| formula | symmetry | system | method | volume [Å³ per atom] |
|---|---|---|---|---|
| monoclinic W3GeSi5 | Cm | uniaxial strain ε = -1.5% along [010] | PBEsol | 13.5 |
| tetragonal ordered InTe0.5S0.5 | P4/mmm | - | MACE-MPA-0 (machine-learned potential) | 24.7 |